At the r2SCAN level, Ga3Nb2Zr4C3 [C2/c] shows a plasma energy ħω_p of 2.44 eV, a Fermi velocity vF (rms) of 3.25 ×10⁵ m/s, a bulk resistivity × electron mean free path of 30.3 ×10⁻¹⁶ Ω m², a plasma frequency along the direction where it is lowest of 1.80 eV, a max. plasma freq. of 2.75 eV and a resistivity × MFP along the best axis of 25.9 ×10⁻¹⁶ Ω m².